| Crystal | Symmetry | Method | Remark | Result |
|---|---|---|---|---|
| KGaGeSe3S | P1 | hybrid DFT (HSE06) | doubtful | directionally averaged hole effective mass (harmonic mean) 1.988 m0 |
| Bi3SbSeTe5 | Cm, No. 8 | r2SCAN+D3(BJ) | - | directionally averaged hole effective mass (harmonic mean) 0.166 m0; maximum zone-centre phonon frequency ω_max of the modelled cell 160.6 cm^-1; ΔE_mix vs. C2/m Sb4SeTe5 and C2/m Bi4SeTe5 3.771 meV per atom |
| HfSeH2 | R3m, No. 160 | GLLB-SC | - | directionally averaged hole effective mass (harmonic mean) 0.504 m0 |
| GaAlS2 | P-6m2 | r2SCAN+D3(BJ) | - | directionally averaged hole effective mass (harmonic mean) 0.582 m0 |
| KHI2 | P63/mmc | r2SCAN+D3(BJ) | - | directionally averaged hole effective mass (harmonic mean) 0.958 m0; maximum zone-centre phonon frequency ω_max of the modelled cell 1319 cm^-1 |
| Mg2CdSnS4 | R3m, No. 160 | DFT (r2SCAN) | - | directionally averaged hole effective mass (harmonic mean) 0.743 m0 |
| SrCaMgN6C6O6 | R3, No. 146 | DFT (PBEsol) | - | directionally averaged hole effective mass (harmonic mean) 2.646 m0; VRH shear modulus G 36.41 GPa; Young's modulus (Voigt–Reuss–Hill average) 93.27 GPa; maximum zone-centre phonon frequency ω_max of the modelled cell 1554 cm^-1; ΔE_mix vs. R-3 Ca2MgN6C6O6 and R-3 Sr2MgN6C6O6 1.911 meV per atom; Poisson's ratio from the Hill-averaged bulk and shear moduli 0.281 |
| Sn4Se3S5 | Cm, No. 8 | vdW-DF2 | - | directionally averaged hole effective mass (harmonic mean) 0.693 m0 |
| K2GaInO4 | P2/m, No. 10 | TASK | doubtful | directionally averaged hole effective mass (harmonic mean) 1.487 m0 |
| Ga4P2AsSb | Pmm2, No. 25 | DFT (r2SCAN) | doubtful | directionally averaged hole effective mass (harmonic mean) 0.162 m0 |
| AcAg2BSeS3 | P1, No. 1 | DFT (PBEsol) | - | directionally averaged hole effective mass (harmonic mean) 0.382 m0; VRH shear modulus G 27.16 GPa; Young's modulus (Voigt–Reuss–Hill average) 72.68 GPa; maximum zone-centre phonon frequency ω_max of the modelled cell 647.7 cm^-1; ΔE_mix vs. I222 AcAg2BS4 and I222 AcAg2BSe4 4.019 meV per atom; Poisson's ratio from the Hill-averaged bulk and shear moduli 0.338 |
| AgZnAlTe3 | Cm, No. 8 | DFT (PBEsol) | doubtful | directionally averaged hole effective mass (harmonic mean) 0.600 m0 |